Computed values

formula & symmetry & system & theory & result \\
\hline
ordered ScSb$_{0.5}$As$_{0.5}$(10-14) surface & R-3m & slab: large & the study of adsorption in BEEF-vdW (on RPBE's structures) & standard deviation of the oxygen adsorption energy over the BEEF-vdW ensemble 0.34 eV \\
Sn$_{4}$Ir$_{3}$O$_{14}$(100) surface & Cmmm & - & the study of adsorption in BEEF-vdW (on RPBE's structures) & standard deviation of the oxygen adsorption energy over the BEEF-vdW ensemble 0.27 eV; standard deviation of the chlorine adsorption energy over the BEEF-vdW ensemble 0.17 eV; spread of the difference between the O* and Cl* binding energies across the BEEF-vdW ensemble 0.18 eV \\